DFT results

| crystal | symmetry | case | functional | remark | result |
|---|---|---|---|---|---|
| Ni2GaAl | No. 123 | - | PBE | - | N(E) within ~0.2 eV of EF 0.428 states/eV per atom; mean Fermi speed 6.880 10⁵ m/s |
| TiPtSi4 | No. 38 | - | r2SCAN | - | N(E) within ~0.2 eV of EF 0.471 states/eV per atom |
| TaN | P-62m | - | WC | - | N(E) within ~0.2 eV of EF 0.096 states/eV per atom |
| VNCl | No. 65 | at 6 GPa | LDA | - | N(E) within ~0.2 eV of EF 0.510 states/eV per atom; spin polarisation of the electronic states near the Fermi level 37.51 %; max. atomic spin moment ms 0.628 Bohr magnetons |
| Sr2LaIn | No. 225 | - | PBE | - | N(E) within ~0.2 eV of EF 1.572 states/eV per atom; mean Fermi speed 2.266 10⁵ m/s |
| MoWRu4Co2 | No. 187 | +2% biaxial strain in the (0001) plane | revPBE | - | N(E) within ~0.2 eV of EF 1.151 states/eV per atom; spin polarisation of the electronic states near the Fermi level -4.48 %; max. atomic spin moment ms 1.458 Bohr magnetons |
| Co3NiCu | R3m | +0.8% uniaxial strain along [0001] | PBEsol | - | N(E) within ~0.2 eV of EF 0.902 states/eV per atom; spin polarisation of the electronic states near the Fermi level -65.16 %; max. atomic spin moment ms 1.708 Bohr magnetons; strain-induced change in total energy 0.535 meV/atom |
| Ni6Si2Ge | P-6 | - | vdW-DF-cx | - | N(E) within ~0.2 eV of EF 0.342 states/eV per atom |
| VSn2S6 | No. 164 | at 3 GPa | rev-vdW-DF2 | doubtful: the average over energy may be far from the value at the Fermi level itself, and can even change the other way | N(E) within ~0.2 eV of EF 0.300 states/eV per atom |
| HfCrN2 | No. 156 | on the lattice of HfWN2 | r2SCAN | - | N(E) within ~0.2 eV of EF 0.591 states/eV per atom; mean Fermi speed 2.902 10⁵ m/s; spin polarisation of the electronic states near the Fermi level -19.83 %; max. atomic spin moment ms 3.047 Bohr magnetons |
| ZrCuSi2 | P4/nmm | - | r2SCAN | - | N(E) within ~0.2 eV of EF 0.370 states/eV per atom |
| Ta2NbW2C5 | No. 12 | -1.5% uniaxial strain along [001] | PBEsol | - | N(E) within ~0.2 eV of EF 0.388 states/eV per atom; strain-induced change in total energy 3.399 meV/atom; axial stress under uniaxial loading (tensile positive) -6.416 GPa |
| YVCoAu | Amm2 | - | r2SCAN | - | N(E) within ~0.2 eV of EF 0.630 states/eV per atom; mean Fermi speed 2.568 10⁵ m/s |
| ScBN2 | No. 59 | - | LDA | - | N(E) within ~0.2 eV of EF 0.167 states/eV per atom |
| SnGe6Pb | No. 6 | +2% biaxial strain in the (100) plane, other dimensions held | r2SCAN | doubtful | N(E) within ~0.2 eV of EF 0.089 states/eV per atom |
| Hf2CoCuSn2 | No. 156 | - | LAK | doubtful | N(E) within ~0.2 eV of EF 0.105 states/eV per atom |